crystal; space group; case; functional; share of the density of states projected onto magnetic ions at the poorer gap edge in dynamical mean-field theory (0 if there is no gap or a wide band sets it) [%]
Cu1 In8 Tc2; P4/mmm, #123; double counting: fixed, kelvin: 600; r2SCAN+DMFT at 600 K with a fixed double counting; 0.00
Al1 Fe1 Mg1 O4; Imma, #74; double counting: following, kelvin: 600; r2SCAN+DMFT at 600 K; 44
Ag2 As1 Bi1 Ni2 O12 V2; I4_1/acd, #142; double counting: following, kelvin: 600; PBEsol+DMFT at 600 K; 0.00
vanadium monoxide (VO); Pmmn, #59; double counting: following, kelvin: 600; r2SCAN+DMFT at 600 K; 92
Mg4 Ni1 O5; C2/m, #12; double counting: following, kelvin: 600; r2SCAN+DMFT at 600 K; 60